Computed values

DFT (PBEsol) run on orthorhombic Ti2N2O(010) (No. 36), 12.0 Å film finished: ionization potential = 4.66 eV
DFT-LDA run on orthorhombic ordered PtIn1.5Al0.5(010) (No. 65), 18.8 Å film finished: average DOS within approximately ±0.2 eV of the Fermi level = 0.423 states/eV per atom